| compound | system | functional | remark | log10 of the reverse rate constant in s⁻¹ at 400 °C | log10 of the forward turnover frequency in s⁻¹ at 400 °C, neglecting the reverse reaction |
|---|---|---|---|---|---|
| clean c-TaN(100), distorted | reaction MoO2Cl2 → MoO2Cl* + Cl* at a full inhibitor layer of (dimethylamino)trimethylsilane (bound by SiMe3(NMe2) → SiC5H14N* + ½ H2; 1.9 per nm²), 1.54 nm² cell, gas at 10 Pa | transition-state theory on r²SCAN+rVV10 | not checked against measurements; an unconfirmed saddle; its electronic state is in doubt; the ideal slab's distortion is peculiar to this cell; with estimated vibrations | 10.1 | 4.2 |